Calculated properties

## MgGeSbAs (P-4), superlattice with 2/2 periodicity
PET-MAD-S 1.6 (machine-learned potential) results
formation energy: -0.22 eV/atom

## TiAlB4 (P6/mmm), 2 + 2 superlattice
DFT (r2SCAN) results
formation energy: -0.55 eV/atom

## SnPbBiSbO4Cl2 (Amm2), superlattice with 1/1 periodicity
DFT (r2SCAN) results
formation energy: -1.43 eV/atom

## ordered Ti3Ta0.5Nb0.5 (Pmm2), superlattice with 1/1 periodicity
DFT-LDA results
remark: doubtful: it includes the strain energy of another functional's geometry
formation energy: 0.08 eV/atom

## Ir2Sn2SeS (P-1), superlattice with 4/4 periodicity
DFT (PBEsol) results
formation energy: -0.47 eV/atom

## MoWCr2Ni2 (Imm2), 1 + 1 superlattice
DFT (PBEsol) results
formation energy: 0.02 eV/atom

## BaSrCaSnO (Pmm2), superlattice with 2/2 periodicity
MACE-MPA-0+D3(BJ) (machine-learned potential) results
formation energy: -1.61 eV/atom

## V2FeRu (Pmma), 4 + 4 superlattice
DFT (r2SCAN) results
remark: doubtful: it includes the strain energy of another functional's geometry
formation energy: -0.16 eV/atom

## Au4TiCu (C2/m), 2 + 2 superlattice
DFT (r2SCAN) results
remark: doubtful: it includes the strain energy of another functional's geometry
formation energy: -0.20 eV/atom

## LaYMnRh2 (Pmmn), superlattice with 2/2 periodicity
BEEF-vdW results
remark: doubtful: it includes the strain energy of another functional's geometry
formation energy: -0.58 eV/atom

## HfTiFe8Zn2 (P-4m2), 1 + 1 superlattice
DFT (PBEsol) results
remark: doubtful
formation energy: -0.20 eV/atom

## Sr2Ni2Cu2SiGe (P3m1), superlattice with 2/2 periodicity
AM05 results
remark: doubtful: it includes the strain energy of another functional's geometry
formation energy: -0.35 eV/atom

## Ca2CdZnSe2S2 (Pm), superlattice with 2/2 periodicity
DFT (PBEsol) results
formation energy: -1.17 eV/atom

## TaFe2Pt (P4/mmm)
DFT (PBEsol) results
formation energy: -0.35 eV/atom

## ordered Ta1.5Nb1.5Te (R32), superlattice with 1/1 periodicity
N12 results
formation energy: -0.17 eV/atom

## Y2Si3Ge3 (C2/m), 2 + 2 superlattice
hybrid DFT (HSE06) results
formation energy: -0.41 eV/atom

## TiNi4 (R-3m)
DFT (r2SCAN) results
formation energy: 0.04 eV/atom

## ordered GeAs0.5P0.5 (Amm2), superlattice with 1/1 periodicity
DFT (PBEsol) results
formation energy: 0.01 eV/atom

## MnFe3Co3Pt (Pm), superlattice with 2/2 periodicity
DFT (PBEsol) results
formation energy: 0.05 eV/atom

## TaMoCu3Ni3 (P-6m2), superlattice with 1/1 periodicity
MACE-MPA-0 (machine-learned potential) results
formation energy: 0.05 eV/atom

## Ir3Ge2 (P-3m1)
DFT (PBEsol) results
formation energy: -0.16 eV/atom

## WCo4Pt (F-43m)
DFT (PBEsol) results
formation energy: -0.06 eV/atom

## Hf4S2Se5Te (P3m1)
DFT (PBEsol) results
remark: doubtful: it includes the strain energy of another functional's geometry
formation energy: -1.32 eV/atom

## CoVS3 (P2_1/m)
optPBE-vdW results
formation energy: -0.83 eV/atom